DFT results

When Sr2CaHf3O9 in #6 is calculated with r2SCAN+D3(BJ) (remark: doubtful: it includes the strain energy of another functional's geometry), the heat of formation is -3.69 eV per atom.
When Hf2NbWC4 in #12 is calculated with DFT (PBEsol), the heat of formation is -0.69 eV per atom.
When MgRuO4 in #88 is calculated with DFT (PBEsol) (remark: doubtful), the heat of formation is -1.38 eV per atom.
When Zr2NbSb in #123 is calculated with RPA@r2SCAN, the heat of formation is -0.47 eV per atom.
When Ba3Sc2HfO9 in #164 is calculated with DFT (PBEsol), the heat of formation is -3.12 eV per atom.
We ran hybrid DFT (HSE06) on Rb3K2LiAs2 in #166 and found that its heat of formation is -0.40 eV per atom.
We ran MACE-MPA-0 (machine-learned potential) on alpha-CsReO4 in I41/amd and found that its heat of formation is -2.07 eV per atom. As measured, CsReO4 (Pnma) has a formation enthalpy of -1076 kJ/mol (298 K).
When CaMnRhP2 in #119 is calculated with TM (remark: doubtful: it includes the strain energy of another functional's geometry), the heat of formation is -0.88 eV per atom.
We ran MACE-MPA-0 (machine-learned potential) on IrCu4Ag in #156 and found that its heat of formation is 0.13 eV per atom.
When LiRuNiGa in #216 is calculated with hybrid DFT (HSE06), the heat of formation is -0.22 eV per atom.
When Fe4RhGa5 in #123 is calculated with DFT (LDA), the heat of formation is -0.29 eV per atom.
When CaGeAs2O8 in #12 is calculated with AM05 (remark: doubtful: it includes the strain energy of another functional's geometry), the heat of formation is -1.60 eV per atom.
When Ag3Sn in P63/mmc is calculated with hybrid DFT (HSE06) (remark: doubtful: it includes the strain energy of another functional's geometry), the heat of formation is -0.03 eV per atom. Measurements on Ag3Sn (ε, Pmmn) find a formation enthalpy of -16.7 kJ/mol (298 K, nominal composition Ag0.744Sn0.256, tin solution calorimetry).
When Ag8In3Sb in #160 is calculated with DFT (PBEsol), the heat of formation is 0.02 eV per atom.
We ran PET-MAD-S 1.6 (machine-learned potential) on ordered InSe0.5S0.5 in #10 (remark: doubtful: it relaxed to a cell whose proportions differ from the given one's by over 8%) and found that its heat of formation is -0.68 eV per atom.
When Ba2N6BrCl in Pm is calculated with hybrid DFT (HSE06), the heat of formation is -0.91 eV per atom.
When Mo4Ag3O12 in Im-3 is calculated with DFT (PBEsol), the heat of formation is -1.57 eV per atom.
When GaBNP in #12 is calculated with rev-vdW-DF2, the heat of formation is -0.32 eV per atom.
We ran optPBE-vdW on Ba3Au2P4 in #12 and found that its heat of formation is -0.86 eV per atom.
We ran MACE-MPA-0 (machine-learned potential) on ZrRuCoMg in #216 and found that its heat of formation is -0.24 eV per atom.
When La2GaTe in #166 is calculated with hybrid DFT (HSE06), the heat of formation is -1.19 eV per atom.
When HfTiW2Si4 in #47 is calculated with r2SCAN+SOC, the heat of formation is -0.13 eV per atom.
We ran SevenNet-l3i5 (machine-learned potential) on Co4PtSi5 in P4/m and found that its heat of formation is -0.38 eV per atom.
We ran DFT (PBEsol) on AgSi2Bi2As in Cc and found that its heat of formation is 0.28 eV per atom.